Relaxed structures from a DFT study of As on Ga's site near the interface of Al2O3 on cation-terminated In0.5Ga0.5As(001)

They can include metastable forms and reference structures, such as a clean host or a free molecule. Learned potentials proposed many of the starting structures, and made any amorphous part.

A periodic cell (Al58As49Ga27H2In28O98), relaxed in r2SCAN:
262
Lattice="11.849 0 0 0 11.7451 0 0.4268 0.5867 31.418" pbc="T T T"
In 6.527 5.633 0.014
In 0.468 0.12 0.059
Ga 9.097 3.144 0.102
O 7.885 10.604 0.144
Ga 2.667 3.315 0.24
In 11.446 6.597 0.273
In 6.138 0.065 0.471
Ga 2.907 9.164 0.853
Ga 8.981 9.276 0.851
As 4.399 4.732 1.512
As 7.666 1.808 1.662
As 10.271 4.705 1.66
As 7.547 7.459 1.74
As 1.699 1.659 1.822
As 1.564 7.454 1.828
As 10.565 10.772 1.883
As 4.431 10.613 2.003
In 0.062 3.202 3.115
In 5.938 3.258 3.075
Ga 9.038 0.351 3.222
Ga 3.125 6.066 3.184
Ga 8.897 6.061 3.236
In 6.01 8.944 3.276
In 0.094 9.099 3.31
Ga 3.021 0.33 3.39
As 1.716 4.607 4.62
As 7.659 10.51 4.612
As 4.486 1.772 4.708
As 10.334 1.814 4.71
As 7.545 4.607 4.687
As 10.318 7.545 4.664
As 4.359 7.565 4.729
As 1.707 10.52 4.785
In 6.06 0.211 6.117
Ga 3.061 3.183 6.146
In 0.121 6.093 6.097
Ga 8.976 9.036 6.119
In 11.91 0.277 6.158
Ga 8.945 3.198 6.174
In 6.001 6.106 6.166
Ga 3.046 9.048 6.218
As 1.701 1.714 7.619
As 7.62 1.686 7.625
As 4.411 4.63 7.627
As 10.363 4.644 7.597
As 1.674 7.556 7.628
As 7.615 7.584 7.614
As 4.447 10.518 7.619
As 10.329 10.498 7.594
Ga 3.065 0.229 9.072
Ga 8.984 0.207 9.075
In 6.012 3.153 9.084
In 11.932 3.16 9.092
Ga 3.048 6.086 9.072
Ga 9.009 6.106 9.054
In 6.007 9.032 9.098
In 11.902 9.021 9.075
As 1.684 4.644 10.547
As 7.664 4.614 10.511
As 4.423 7.515 10.543
As 1.672 10.492 10.507
As 7.616 10.496 10.546
As 10.367 1.644 10.552
As 4.423 1.688 10.558
As 10.351 7.532 10.574
Ga 2.992 8.969 11.934
In 6.064 0.252 12.024
Ga 9.001 3.125 11.989
Ga 3.05 3.176 11.987
In 6.093 6.082 11.991
Ga 8.945 8.992 11.995
In 11.962 6.075 12.072
In 11.973 11.937 12.051
As 4.354 10.47 13.306
As 4.511 4.578 13.427
As 10.325 10.431 13.446
As 7.659 1.717 13.516
As 1.686 1.75 13.484
As 10.376 4.54 13.494
As 7.632 7.541 13.519
As 1.676 7.587 13.545
Ga 3.181 6.086 14.832
In 5.926 9.097 14.834
Ga 3.077 11.933 14.778
Ga 9.058 11.946 14.917
In 5.989 3.099 15.032
Ga 9.067 6.004 14.983
In 11.747 8.92 15.04
In 11.846 3.045 15.081
As 2.029 4.379 16.212
As 1.547 10.629 16.187
As 7.484 10.659 16.337
As 4.654 1.244 16.362
As 4.433 7.577 16.418
As 7.667 4.505 16.491
As 10.39 1.465 16.59
As 10.434 7.299 16.645
As 8.237 8.372 16.815
Ga 2.822 9.088 17.526
Ga 3.22 2.655 17.646
In 6.423 6.434 17.731
Ga 8.92 2.862 17.997
In 0.527 0.354 18.124
In 1.63 5.81 18.217
O 1.478 7.87 18.192
In 6.285 12.022 18.449
O 7.586 8.127 18.526
O 1.67 2.098 18.614
O 4.357 3.366 18.949
O 7.872 1.623 18.974
H 9.733 3.751 18.972
O 2.861 10.122 19.018
O 8.479 10.592 19.311
O 3.36 6.04 19.522
O 4.434 0.741 19.634
O 5.708 10.208 19.65
Al 0.914 8.49 19.719
O 0.805 4.686 19.784
Al 4.633 4.858 19.796
O 6.057 5.916 19.77
O 11.23 9.324 19.797
Al 7.293 9.403 19.779
O 11.621 11.76 20.015
Al 1.198 2.977 20.085
Al 4.039 10.809 20.104
Al 10.044 10.764 20.122
Al 4.433 2.279 20.606
O 11.904 7.164 20.661
Al 8.051 1.553 20.791
O 11.51 2.567 20.825
O 6.311 2.282 20.945
O 2.294 8.388 20.879
Al 3.137 6.895 21.041
O 2.646 2.969 21.093
O 9.61 0.644 21.201
Al 0.484 5.604 21.249
O 7.21 8.289 21.219
Al 6.242 6.783 21.347
O 4.776 4.095 21.384
Al 10.889 8.5 21.441
O 8.592 3.197 21.528
O 9.525 9.737 21.534
Al 11.437 0.898 21.659
O 3.227 10.682 21.789
Al 10.329 3.351 21.941
Al 6.775 3.755 21.95
O 7.363 11.995 21.949
O 2.167 5.711 21.981
O 4.596 6.981 21.972
O 4.332 1.274 22.208
O 10.958 5.005 22.191
O 1.273 0.977 22.394
Al 3.102 4.122 22.439
O 6.954 5.516 22.368
Al 2.166 9.328 22.408
O 9.841 7.495 22.5
O 0.339 9.202 22.486
Al 6.012 1.153 22.642
Al 8.429 8.668 22.56
Al 9.001 11.538 22.83
Al 2.901 12.155 22.82
O 10.879 11.544 23.117
O 11.046 2.405 23.26
O 6.54 2.769 23.4
Al 10.272 6.103 23.478
O 1.63 3.805 23.6
O 2.874 8.135 23.578
O 4.182 4.792 23.71
Al 1.069 2.115 23.799
Al 3.818 6.601 23.83
O 8.526 10.051 23.757
Al 11.847 10.318 23.849
O 7.596 7.761 23.883
O 8.845 1.24 23.966
Al 7.256 6.062 24.071
O 1.83 10.386 24.063
O 8.957 5.246 24.247
O 6.179 0.521 24.404
O 2.815 1.328 24.368
O 11.76 6.416 24.417
Al 7.347 1.831 24.636
Al 1.191 5.161 24.723
O 5.309 6.869 24.722
Al 10.339 1.711 24.888
Al 2.419 9.009 25.061
O 12.118 1.499 25.241
Al 5.069 4.629 25.238
O 2.638 6.001 25.242
Al 8.182 8.991 25.152
O 11.043 9.598 25.238
O 6.817 4.827 25.259
O 6.367 9.592 25.434
O 9.49 7.615 25.575
Al 8.56 4.185 25.709
Al 11.416 7.816 25.706
O 10.255 3.396 25.779
Al 3.708 1.473 25.893
Al 5.417 8.197 25.905
Al 6.092 11.271 25.869
O 4.657 3.026 25.972
O 7.841 2.572 26.104
O 1.265 8.348 26.191
O 3.741 8.786 26.185
O 9.768 0.533 26.275
O 1.056 4.343 26.3
O 4.584 11.822 26.564
O 8.612 9.739 26.74
Al 10.303 10.543 26.71
Al 0.757 1.08 26.848
O 4.553 5.372 26.883
Al 2.642 5.135 27.015
O 11.166 6.592 27.044
O 2.413 1.512 27.137
Al 11.44 3.695 27.085
Al 9.4 6.679 27.065
O 6.605 7.493 27.077
O 12.111 11.205 27.062
O 6.961 12.09 27.219
O 8.749 5.068 27.263
Al 8.481 1.302 27.374
Al 2.618 8.13 27.571
Al 4.877 3.681 27.739
O 11.567 2.101 27.872
O 1.943 6.486 27.972
Al 5.626 6.346 28.108
Al 7.654 8.854 28.063
O 3.124 3.838 28.205
O 10.846 9.469 28.216
Al 12.135 6.231 28.441
O 4.194 7.587 28.367
Al 5.432 12.134 28.373
O 4.931 2.118 28.486
O 6.293 4.628 28.461
O 8.886 7.479 28.484
O 6.084 9.721 28.466
O 8.847 2.682 28.554
Al 12.23 10.442 28.619
Al 8.039 4.232 28.72
O 11.773 4.521 28.684
O 1.98 9.552 28.67
Al 3.098 1.978 28.77
O 9.248 12.062 28.821
Al 10.557 1.447 29.224
O 3.73 11.924 29.167
Al 5.202 8.57 29.428
Al 10.02 8.491 29.471
O 8.464 9.514 29.546
O 6.186 7.113 29.74
O 11.461 7.202 29.678
O 11.759 11.799 29.714
Al 3.037 10.487 29.761
Al 8.091 11.173 29.8
O 6.536 12.046 29.843
O 1.732 2.155 29.921
Al 0.646 3.557 30.022
O 8.332 4.756 30.437
O 10.903 2.699 30.573
O 4.177 9.376 30.579
H 4.13 3.26 30.681
O 1.498 4.669 31.073
O 10.477 8.81 31.194
O 2.135 10.776 31.242

A periodic cell (Al58As49Ga27H2In28O98, charge +1, net moment 1 μB), relaxed in r2SCAN:
262
Lattice="11.849 0 0 0 11.7451 0 0.4268 0.5867 31.418" pbc="T T T"
In 6.543 5.616 0.036
In 0.485 0.086 0.108
Ga 9.085 3.101 0.082
O 7.911 10.613 0.126
Ga 2.678 3.289 0.239
In 11.443 6.6 0.305
In 6.15 0.06 0.445
Ga 2.933 9.167 0.892
Ga 8.991 9.277 0.853
As 4.398 4.727 1.514
As 10.265 4.684 1.649
As 7.661 1.801 1.666
As 1.71 1.665 1.84
As 1.57 7.461 1.849
As 7.557 7.466 1.75
As 10.566 10.767 1.907
As 4.458 10.63 2.018
In 0.072 3.219 3.125
In 5.946 3.268 3.086
Ga 9.045 0.367 3.239
Ga 3.134 6.074 3.199
Ga 8.911 6.065 3.241
In 6.034 8.963 3.297
In 0.109 9.107 3.34
Ga 3.043 0.347 3.407
As 1.72 4.628 4.641
As 7.671 10.538 4.64
As 4.495 1.797 4.731
As 10.344 1.839 4.722
As 7.552 4.628 4.697
As 4.369 7.587 4.738
As 10.325 7.557 4.683
As 1.721 10.546 4.802
In 6.073 0.247 6.146
In 0.134 6.122 6.126
Ga 8.997 9.067 6.139
In 11.927 0.312 6.172
Ga 3.074 3.216 6.168
Ga 8.961 3.234 6.188
In 6.018 6.14 6.178
Ga 3.065 9.079 6.235
As 7.637 1.734 7.648
As 1.709 1.755 7.641
As 4.426 4.674 7.646
As 10.363 4.686 7.631
As 7.625 7.628 7.632
As 10.35 10.54 7.617
As 4.455 10.557 7.648
As 1.69 7.596 7.651
Ga 3.074 0.281 9.097
Ga 9.001 0.256 9.092
In 6.043 3.219 9.104
In 11.946 3.207 9.115
Ga 3.073 6.14 9.094
Ga 9.015 6.168 9.084
In 6.034 9.086 9.123
In 11.936 9.077 9.1
As 4.454 1.745 10.563
As 10.373 1.7 10.581
As 1.694 4.707 10.562
As 7.655 4.706 10.562
As 4.448 7.576 10.574
As 10.357 7.612 10.599
As 1.691 10.551 10.557
As 7.635 10.56 10.578
In 6.08 0.321 12.048
Ga 3.082 3.24 11.972
Ga 9.014 3.211 11.997
Ga 3.051 9.052 11.972
Ga 8.974 9.082 12.037
In 11.948 0.228 12.091
In 6.094 6.175 12.077
In 11.982 6.166 12.076
As 1.746 1.776 13.432
As 4.45 10.503 13.384
As 7.659 1.82 13.529
As 10.403 4.628 13.493
As 4.465 4.671 13.47
As 1.706 7.671 13.555
As 7.659 7.662 13.599
As 10.297 10.504 13.555
Ga 3.106 11.982 14.775
Ga 3.15 6.178 14.904
Ga 9.004 0.329 14.983
In 5.968 3.192 15.022
In 12.01 3.17 14.978
Ga 9.03 6.07 14.951
In 6.001 9.184 15.006
In 11.815 8.994 15.074
As 1.586 10.722 16.244
As 1.901 4.618 16.332
As 4.539 1.445 16.367
As 7.632 4.675 16.433
As 10.49 1.638 16.461
As 4.463 7.636 16.479
As 7.344 10.946 16.487
As 10.45 7.295 16.58
Ga 2.764 9.061 17.528
Ga 3.106 2.89 17.616
Ga 9.109 3.165 17.76
In 6.521 6.62 17.763
As 8.682 9.408 17.838
In 0.534 6.023 18
In 0.484 0.526 18.102
O 1.463 7.882 18.224
O 7.494 8.313 18.426
In 6.018 0.64 18.55
O 1.609 2.252 18.622
O 8.087 1.913 18.687
H 9.966 4.081 18.701
O 4.385 3.327 18.901
O 2.557 10.017 19.16
O 8.505 10.48 19.369
O 4.005 0.793 19.584
O 3.486 5.904 19.591
Al 4.813 4.823 19.726
Al 1.122 8.727 19.724
O 0.729 4.812 19.763
O 6.174 6.006 19.755
O 5.522 10.41 19.825
O 11.331 9.454 19.868
O 11.573 11.919 20.019
Al 1.196 3.139 20.076
Al 3.796 10.86 20.13
Al 10.151 10.807 20.209
Al 8.26 1.762 20.416
O 6.508 1.436 20.616
Al 4.346 2.273 20.571
O 11.889 7.248 20.568
Al 7.064 10.024 20.579
O 11.513 2.658 20.828
Al 3.163 6.809 20.985
O 2.341 8.324 20.994
O 2.707 3.144 21.12
O 5.349 3.789 21.083
O 9.45 0.628 21.157
Al 0.442 5.724 21.232
O 8.617 3.31 21.329
Al 6.248 6.84 21.343
O 7.162 8.384 21.347
Al 10.931 8.505 21.434
O 9.531 9.749 21.564
Al 11.433 0.994 21.693
O 3.112 10.696 21.838
Al 10.346 3.437 21.935
Al 6.911 3.828 21.931
O 2.089 5.752 22.034
O 4.594 6.943 22
O 7.246 11.145 21.98
O 4.404 1.222 22.125
O 10.963 5.066 22.224
Al 6.122 0.807 22.373
O 1.29 1.072 22.357
O 6.987 5.56 22.363
O 9.856 7.483 22.492
O 0.346 9.13 22.549
Al 2.168 9.28 22.501
Al 2.822 4.165 22.574
Al 8.453 8.599 22.648
Al 2.922 0.481 22.776
Al 9.034 11.325 22.797
O 6.712 2.494 23.038
O 10.926 11.483 23
O 10.958 2.348 23.209
O 4.171 4.731 23.546
Al 10.251 6.13 23.544
O 1.461 3.795 23.666
Al 3.817 6.581 23.746
O 2.91 8.13 23.669
Al 1.04 2.069 23.837
O 8.835 1.037 23.868
O 7.59 7.695 23.95
O 8.693 9.913 23.865
Al 11.838 10.278 23.879
Al 7.236 6.007 24.086
O 1.796 10.343 24.148
O 8.941 5.186 24.235
O 2.791 1.381 24.323
O 6.172 12.144 24.267
Al 7.334 1.702 24.46
O 11.743 6.425 24.475
O 5.275 6.739 24.737
Al 1.119 5.162 24.805
Al 10.261 1.628 24.875
Al 2.419 8.991 25.145
O 12.051 1.39 25.207
Al 4.973 4.693 25.208
O 6.752 4.691 25.154
O 2.669 5.864 25.213
Al 8.186 8.91 25.222
O 11.054 9.567 25.285
O 6.355 9.522 25.419
O 9.499 7.548 25.595
Al 8.518 4.098 25.683
O 10.233 3.329 25.77
Al 11.413 7.8 25.78
Al 6.062 11.221 25.787
Al 3.689 1.477 25.864
O 7.84 2.452 25.92
O 4.58 3.058 25.92
Al 5.409 8.126 25.905
O 1.01 4.302 26.345
O 1.271 8.288 26.257
O 3.749 8.704 26.252
O 9.731 12.21 26.251
O 4.555 11.797 26.458
Al 10.279 10.494 26.741
Al 0.726 1.022 26.829
O 8.599 9.667 26.789
O 4.519 5.36 26.91
Al 2.624 5.067 27.043
O 2.379 1.477 27.092
Al 11.386 3.636 27.113
O 11.15 6.534 27.085
Al 9.385 6.613 27.089
O 6.576 7.432 27.085
O 12.088 11.159 27.103
O 8.675 5.021 27.22
O 6.929 12.021 27.16
Al 8.436 1.254 27.33
Al 2.619 8.059 27.64
Al 4.854 3.65 27.714
O 11.53 2.027 27.863
O 1.926 6.413 27.996
Al 7.63 8.792 28.104
O 3.105 3.773 28.207
Al 5.587 6.318 28.155
O 10.844 9.396 28.22
Al 5.437 12.076 28.335
O 4.914 2.058 28.401
O 8.647 2.646 28.454
O 6.23 4.607 28.485
Al 12.118 6.162 28.484
O 8.87 7.418 28.507
O 4.168 7.526 28.465
O 6.064 9.674 28.473
Al 12.236 10.355 28.638
Al 3.083 1.916 28.738
Al 7.965 4.207 28.713
O 11.728 4.454 28.708
O 1.985 9.49 28.716
O 9.259 12.033 28.796
O 3.728 11.867 29.111
Al 10.64 1.293 29.251
Al 10.009 8.438 29.489
Al 5.202 8.541 29.474
O 8.46 9.477 29.56
O 11.45 7.152 29.708
O 6.221 7.105 29.753
Al 3.047 10.456 29.784
Al 8.1 11.146 29.789
O 11.781 11.693 29.757
O 6.54 12.012 29.811
O 1.711 2.078 29.894
Al 0.634 3.487 30.03
O 8.322 4.722 30.421
O 10.88 2.614 30.548
O 4.197 9.37 30.618
H 4.131 3.217 30.676
O 1.498 4.606 31.056
O 10.487 8.806 31.197
O 2.171 10.776 31.269

A periodic cell (Al58As49Ga27H2In28O98, charge +1, net moment 1 μB), relaxed in r2SCAN:
262
Lattice="11.849 0 0 0 11.7451 0 0.4268 0.5867 31.418" pbc="T T T"
In 6.535 5.632 0.021
In 0.469 0.109 0.066
Ga 9.101 3.136 0.105
O 7.903 10.603 0.137
Ga 2.671 3.309 0.242
In 11.442 6.602 0.275
In 6.149 0.057 0.467
Ga 2.918 9.162 0.861
Ga 8.991 9.275 0.858
As 4.404 4.729 1.514
As 7.67 1.803 1.665
As 10.277 4.702 1.662
As 7.556 7.459 1.748
As 1.703 1.657 1.825
As 1.568 7.451 1.829
As 10.572 10.769 1.894
As 4.443 10.612 2.008
In 0.07 3.203 3.119
In 5.945 3.257 3.077
Ga 9.044 0.353 3.229
Ga 3.13 6.066 3.187
Ga 8.906 6.059 3.241
In 6.02 8.946 3.285
In 0.107 9.097 3.317
Ga 3.029 0.332 3.392
As 1.722 4.609 4.629
As 7.667 10.515 4.623
As 4.491 1.776 4.714
As 10.341 1.817 4.719
As 7.552 4.608 4.693
As 10.327 7.545 4.672
As 4.365 7.567 4.736
As 1.717 10.523 4.792
In 6.065 0.218 6.122
In 0.129 6.097 6.106
Ga 8.99 9.042 6.124
In 11.919 0.281 6.161
Ga 3.068 3.188 6.151
Ga 8.952 3.203 6.181
In 6.01 6.11 6.17
Ga 3.057 9.053 6.226
As 1.708 1.719 7.627
As 7.626 1.691 7.637
As 4.419 4.636 7.635
As 10.368 4.651 7.612
As 1.683 7.563 7.64
As 7.627 7.593 7.619
As 4.455 10.527 7.634
As 10.343 10.502 7.608
Ga 3.068 0.24 9.08
Ga 8.992 0.211 9.078
In 6.02 3.163 9.091
In 11.939 3.162 9.097
Ga 3.06 6.096 9.076
Ga 9.018 6.123 9.061
In 6.027 9.045 9.101
In 11.92 9.03 9.091
As 7.665 4.638 10.52
As 4.441 7.53 10.547
As 1.684 10.507 10.536
As 10.371 1.646 10.563
As 4.43 1.696 10.572
As 1.689 4.655 10.551
As 10.36 7.546 10.597
As 7.632 10.504 10.569
Ga 3.034 8.994 11.94
In 6.074 0.265 12.03
Ga 3.048 3.186 11.982
Ga 9.012 3.151 11.974
In 6.101 6.106 12.005
Ga 8.972 9.016 12.023
In 11.979 6.088 12.081
In 11.953 11.929 12.072
As 4.497 4.61 13.427
As 4.42 10.452 13.351
As 1.677 1.76 13.478
As 7.66 1.761 13.512
As 10.376 4.556 13.499
As 1.71 7.61 13.541
As 10.328 10.425 13.525
As 7.663 7.542 13.557
Ga 3.061 11.925 14.737
Ga 3.184 6.113 14.843
In 5.981 9.054 14.886
Ga 9.023 11.991 14.917
In 5.992 3.16 15.009
Ga 9.07 6.023 14.991
In 11.849 3.065 15.077
In 11.765 8.846 15.074
As 1.965 4.471 16.23
As 1.55 10.643 16.18
As 4.547 1.365 16.302
As 7.372 10.774 16.342
As 7.684 4.522 16.501
As 4.478 7.577 16.463
As 10.385 1.472 16.594
As 10.547 7.098 16.626
Ga 2.835 9.109 17.498
Ga 3.148 2.773 17.615
As 8.846 9.318 17.613
In 6.52 6.487 17.735
Ga 8.887 2.811 18.003
In 0.55 0.389 18.121
In 1.476 5.878 18.244
O 1.511 7.923 18.178
In 6.038 0.451 18.343
O 7.521 8.301 18.38
O 1.64 2.15 18.603
O 7.83 1.505 18.937
O 4.35 3.368 18.927
H 9.629 3.687 19.041
O 2.683 10.066 19.107
O 8.652 10.333 19.177
O 3.315 6.029 19.52
O 4.286 0.743 19.624
O 6.04 5.96 19.742
Al 1.122 8.685 19.707
O 5.642 10.265 19.657
O 0.766 4.691 19.8
Al 4.615 4.873 19.762
Al 7.151 9.392 19.817
O 11.343 9.371 19.792
O 11.703 11.801 20.048
Al 1.172 2.993 20.092
Al 3.936 10.812 20.133
Al 10.198 10.761 20.186
Al 4.386 2.291 20.604
O 12.01 7.2 20.611
Al 8.022 1.525 20.757
O 11.481 2.575 20.82
O 6.284 2.246 20.9
O 2.381 8.391 20.951
O 9.591 0.573 21.129
O 2.631 2.983 21.094
Al 3.139 6.861 21.055
O 7.195 8.267 21.193
Al 0.483 5.633 21.256
O 4.786 4.096 21.353
Al 6.226 6.751 21.361
Al 10.964 8.46 21.399
O 8.575 3.154 21.502
O 9.541 9.671 21.457
Al 11.441 0.939 21.695
O 3.209 10.69 21.823
Al 10.309 3.366 21.936
Al 6.742 3.724 21.922
O 7.35 11.946 21.902
O 2.16 5.702 22.005
O 4.596 6.952 21.992
O 4.321 1.27 22.197
O 10.957 5.012 22.188
O 6.962 5.481 22.345
O 1.274 0.992 22.414
Al 3.085 4.122 22.454
O 9.886 7.473 22.465
Al 8.471 8.627 22.528
O 0.361 9.193 22.486
Al 2.189 9.315 22.47
Al 6.001 1.113 22.624
Al 8.989 11.524 22.82
Al 2.896 12.165 22.842
O 10.867 11.511 23.068
O 11.024 2.371 23.233
O 6.534 2.727 23.364
Al 10.279 6.102 23.494
O 1.617 3.799 23.61
O 2.896 8.134 23.63
O 4.186 4.774 23.707
O 8.542 10.015 23.709
Al 1.079 2.112 23.824
O 7.613 7.726 23.834
Al 11.843 10.307 23.846
O 8.836 1.215 23.939
Al 3.818 6.586 23.852
Al 7.266 6.029 24.054
O 1.825 10.378 24.09
O 8.962 5.217 24.228
O 6.185 0.482 24.377
O 2.816 1.338 24.38
O 11.771 6.411 24.421
Al 7.336 1.808 24.619
Al 1.191 5.153 24.74
O 5.318 6.844 24.729
Al 10.322 1.699 24.89
Al 2.424 9.012 25.104
Al 8.183 8.966 25.124
O 12.102 1.472 25.233
Al 5.068 4.627 25.248
O 6.82 4.798 25.239
O 11.039 9.584 25.23
O 2.646 5.978 25.253
O 6.37 9.562 25.404
O 9.491 7.585 25.548
Al 8.56 4.164 25.704
Al 11.423 7.807 25.714
O 10.259 3.382 25.767
Al 3.713 1.468 25.907
Al 5.417 8.178 25.913
Al 6.091 11.242 25.857
O 4.665 3.017 25.972
O 7.849 2.547 26.078
O 1.264 8.339 26.214
O 3.748 8.77 26.218
O 9.757 0.514 26.256
O 1.053 4.325 26.307
O 4.582 11.801 26.543
O 8.609 9.715 26.713
Al 10.297 10.528 26.709
Al 0.752 1.063 26.846
O 4.555 5.359 26.892
Al 2.644 5.115 27.03
O 11.162 6.58 27.043
O 2.408 1.498 27.135
Al 11.432 3.681 27.09
Al 9.396 6.664 27.055
O 6.603 7.475 27.078
O 12.106 11.189 27.061
O 6.959 12.07 27.201
O 8.747 5.052 27.253
Al 8.477 1.286 27.368
Al 2.619 8.108 27.601
Al 4.882 3.664 27.746
O 11.557 2.082 27.864
O 1.937 6.465 27.981
Al 5.627 6.334 28.124
Al 7.648 8.841 28.05
O 3.128 3.817 28.209
O 10.838 9.455 28.208
Al 12.126 6.215 28.447
O 4.191 7.561 28.395
O 6.068 9.711 28.439
Al 5.435 12.103 28.369
O 4.932 2.091 28.472
O 8.831 2.668 28.54
O 6.293 4.615 28.468
O 8.884 7.47 28.469
Al 12.226 10.424 28.62
Al 8.039 4.222 28.723
O 11.766 4.504 28.686
O 1.975 9.534 28.684
Al 3.099 1.957 28.773
O 9.254 12.046 28.805
Al 10.566 1.424 29.227
O 3.73 11.904 29.156
Al 5.206 8.564 29.433
Al 10.011 8.479 29.466
O 8.453 9.504 29.531
O 6.204 7.115 29.741
O 11.45 7.19 29.678
O 11.759 11.781 29.716
Al 3.036 10.475 29.769
Al 8.102 11.164 29.798
O 6.542 12.027 29.836
O 1.727 2.136 29.917
Al 0.646 3.542 30.026
O 8.339 4.749 30.436
O 10.9 2.683 30.569
O 4.186 9.374 30.584
H 4.13 3.249 30.68
O 1.501 4.656 31.071
O 10.475 8.812 31.185
O 2.143 10.771 31.252
